Task: estimate the HSE06 with spin–orbit coupling result for 2H-molybdenum disulfide in No. 194.
Answer: intrinsic carrier density at 900 K 2e+16 per cm³

Task: estimate the DFT-r2SCAN result for CdZn₃O₄ in No. 31.
Answer: phonon cut-off frequency ν_max 556 cm^-1, highest LO phonon frequency at Γ 553 cm^-1, average phonon wavenumber 301 cm^-1, equivalent Debye temperature for the first phonon frequency moment 577 K, widest phononic band gap 101 cm^-1 and zero-point energy (ZPE) 56.0 meV/atom

Q: What does r2SCAN with spin–orbit coupling give for holes in NdSF in P4/nmm?
A: The S at carrier concentration 1e+18 cm⁻³ and T = 300 K is 511 μV K⁻¹, the S at carrier concentration 1e+19 cm⁻³ and T = 300 K is 317 μV K⁻¹, the S at carrier concentration 1e+20 cm⁻³ and T = 300 K is 154 μV K⁻¹ and the S at carrier concentration 1e+21 cm⁻³ and T = 300 K is 68 μV K⁻¹.

Task: estimate the DFT-r2SCAN result for Ti₂Ni₂AlSb in No. 122 (calculated at 300 K).
Answer: 3rd-order/2nd-order force ratio in percent for thermal displacements with classical statistics 13, four-phonon scattering as a percentage of all scattering of heat-carrying phonons 2 and percentage of lattice thermal conductivity from wave-like tunnelling 2

Task: estimate the DFT-r2SCAN result for Zn₂GeSiN₄ in No. 82.
Answer: centre wavenumber of the strongest Raman band 635 cm^-1, percent of the area under the Raman spectrum due to the strongest band 63, differential Raman cross section per unit volume of the strongest line 140 ×10⁻⁹ per cm per sr, total Raman efficiency S_tot 220 ×10⁻⁹ per cm per sr and orientationally averaged clamped-ion permittivity 5.17

Q: What does r2SCAN+rVV10 and r2SCAN give for BaSiSe₃ in No. 12?
A: The electron polaron coupling constant α is 3.31, the electron polaron binding energy Ep is 56 meV and the mean energy of the longitudinal polar phonons is 16 meV.

Task: estimate the DFT-r2SCAN result for Y₂O₃ (yttrium oxide) in No. 167.
Answer: average on-site IFC (Y) 241 N/m and average on-site IFC (O) 156 N/m

Task: estimate the HSE06 with spin–orbit coupling result for electrons in Pt3In7 in Im-3m.
Answer: S at carrier concentration 1e+18 cm⁻³ and T = 300 K 1 μV K⁻¹, S at carrier concentration 1e+19 cm⁻³ and T = 300 K 1 μV K⁻¹, S at carrier concentration 1e+20 cm⁻³ and T = 300 K 0 μV K⁻¹ and S at carrier concentration 1e+21 cm⁻³ and T = 300 K 2 μV K⁻¹

Task: estimate the DFT-r2SCAN result for SnMoO₄ in No. 109.
Answer: magnetic moment per atom 0.3 Bohr magnetons per atom

Q: What does r2SCAN+U give for Fe₃BO₆ in No. 62 (calculated at 600 K)?
A: The 3rd-order/2nd-order force ratio in percent for thermal displacements with classical statistics is 19, the four-phonon scattering as a percentage of all scattering of heat-carrying phonons is 10 and the percentage of lattice thermal conductivity from wave-like tunnelling is 21.

Q: What does DFT-r2SCAN give for Cu₂AlBSe₄ in No. 82?
A: The powder SHG coefficient is 10.1 pm/V, the max. d_SHG (all polarizations parallel) is 13.8 pm/V and the nonlinear optical Miller delta δM is 0.032 pm/V.

Q: What does DFT-r2SCAN give for Ti₆O in No. 163 (calculated at 300 K) (remark: metallic, and in good metals electrons carry most of the heat; the lattice part leaves out scattering by electrons, so may be too high)?
A: The electronic heat conductivity λe at room temperature by the Wiedemann–Franz–Lorenz law is 7.7 W m-1 K-1, the κph ∥ a is 9.3 W m-1 K-1, the phonon thermal conductivity along b is 9.3 W m-1 K-1 and the κ_lat (c axis) is 15 W m-1 K-1.
Experimentally, Ti6O (phase not stated) has a thermal conductivity of 4.39 W/(m K) (300 to 1100 K).